Calculated properties

| compound | symmetry | system | functional | remark | result |
|---|---|---|---|---|---|
| bcc W | - | substitutional cobalt impurity | RPBE | the same calculation in PBEsol missed its lab check | trace of the relaxation volume tensor -3.6 Å^3; dE_f/dε for biaxial strain in the (110) plane, tension positive 77 meV/%; strain derivative of the defect formation energy under uniaxial tension along [100] 29 meV/% |
| amorphous phase of In-Ga-Zn-O with 1:1:4 cation stoichiometry | - | O atom (bonded to 1 Ga and 2 Zn; 3.29 Å from the defect) at an O vacancy holding one H (charge +1; as H on metal; the missing O was bonded to 1 Ga and 2 Zn; nearest metals Zn at 1.9 Å, Ga at 1.9 Å, Zn at 2.3 Å, Zn at 3.5 Å and In at 3.6 Å) | r²SCAN | such values missed their lab check; a learned potential made the glass | C_Q (e²qQ/h) of ¹⁷O 5.72 MHz; asymmetry η_Q of the quadrupole coupling tensor 0.53 |
| Mo(110) (clean surface) | - | surface Mo atom (bonded to 10 Mo, and to P of the adsorbate; 0.1 Å above the adsorbate-free surface's top heavy atom) beside reacted PH3 (split into P (on Mo) and 3 × H (on Mo)), adsorbed at an areal density of 0.89/nm² | r2SCAN+rVV10 | other products may be lower | shortest Mo–Mo bond length 2.71 Å; Mo-Mo bond length (max) 3.18 Å; Mo–P bond length to the adsorbate 2.74 Å |
| substrate-free ZrO2 film 8 cation layers thick, cut parallel to the (100) plane of the tetragonal P42/nmc crystal | - | indexed in a 3.6 × 3.6 × 5.2 Å basis, double-sided HF adsorption, 3 per side per 37 Å² cell | PBEsol on r2SCAN+rVV10 geometries | not checked against measurements | parent bulk phase energy with the monoclinic (P21/c) bulk set to zero 78.7 meV per cation |
| a-SiO2 of ordinary density, built by bond switching, containing one interstitial Ga atom | - | +1 charge state, Fermi level at the middle of the gap, averaged over supercells using the most stable site in each | PBEsol on r2SCAN geometries | not checked against measurements; the glass is a bond-switching model | heat of solution relative to bulk Ga 0.93 eV; solution energy referenced to the isolated Ga atom -2.13 eV |
| hexagonal TiB2 | P6/mmm | solute Mo atoms, Δμ_i ≤ 0 and vacancy E_f ≥ 0 as the only bounds on the rich limits, no limits from other compounds | RPBE on r2SCAN geometries | not checked against measurements; may not be converged with the cell's size; this route is in doubt | equilibrium E_a for interstitial diffusion from the ground-state site, Ti-rich 11.39 eV; equilibrium E_a for interstitial diffusion from the ground-state site, B-rich 14.50 eV |
| cubic Si | Fd-3m | Bi_Si at the (111) CTB, defect charge 0, associated carrier present (high-doping regime), vs. its site in the bulk | HSE06 on r2SCAN geometries (VASP) | not checked against measurements; the cell has little or no gap | relative energy of the site with local hexagonal stacking at a distance of 1.2 Å from the middle of the fault -0.046 eV; site energy at 2.0 Å from the fault center (cubic stacking) -0.052 eV |
| V atom occupying the Hf lattice site in an unsupported 1T-HfSe2 monolayer | - | - | r2SCAN+rVV10 | - | charge state with the lowest formation energy at midgap E_F -1 e |
| SiMe3(NHSiMe3) adsorbed on bare α-MoO3(010) | - | associative (non-dissociative) adsorption at 0.77 nm⁻² | r2SCAN+rVV10 | the gap nearly closes, so it's sensitive to the cell and method | substrate deformation energy E_def,sub 0.01 eV; E_def(adsorbate) 0.01 eV; adsorbate-surface interaction energy relative to the deformed fragments -0.55 eV; non-local van der Waals contribution to the adsorption energy -0.43 eV |
| Ir(111) with one fcc-bound O atom per four top-layer Ir atoms (2×2 periodicity) | - | surface Ir atom (bonded to 9 Ir, and to Al of the adsorbate; 1.2 Å below the adsorbate-free surface's top heavy atom) beside reacted AlMeCl2 (split into AlCl2 (on Ir and O) and CH3 (on O)), adsorbed at an areal density of 0.98/nm² | PBEsol ΔSCF on r2SCAN+rVV10 geometries | its lab check passed, but had no case like this; other products may be lower | Ir 4f7/2 binding energy (referenced to the Fermi level, calibrated to one measured line) 60.44 eV; Ir 4f7/2 binding energy shift relative to the substrate peak -0.37 eV |
| gas-phase dissociative ionization e⁻ + Se(OH)(OiPr) → Se(OH)⁺ + OiPr + 2 e⁻ | - | - | CCSD(T)//ωB97X-D3(BJ) | not checked against measurements | reaction threshold energy from thermochemistry at 0 K 11.75 eV |
| dissociation of SiH2N(C(CH3)(NCH3))(CH3)* into Me-amd* and SiH2* on Ni/Si-terminated NiSi(111) | - | Me-amd: N,N'-dimethylacetamidinate | optB88-vdW//rev-vdW-DF2 | the same calculation in rev-vdW-DF2 missed its lab check | transition-state energy relative to the adsorbed reactant 0.93 eV |